crystal; space group; case; functional; remark; result
Tl2SnCl6; Fm-3m; (111) surface, 11.9 Å film; RPBE; -; electron affinity 4.5 eV
Sc3InN4; C2/m; -; DFT (PBE); -; "calculated largest energy gap near the Fermi level 0.832 eV; calculated gap between the highest occupied and lowest unoccupied levels 0.832 eV"
W₃MoS₃Se₅; P3m1, no. 156; V_Se (q = 0) (site 5 of 5), 36-atom cell; GFN1-xTB (tight binding); doubtful; calculated largest energy gap near the Fermi level 0.420 eV
NaInF₄(11-20) slab; R-3m, no. 166; 5.8 Å film; HSE06@PBE; -; IP 10.8 eV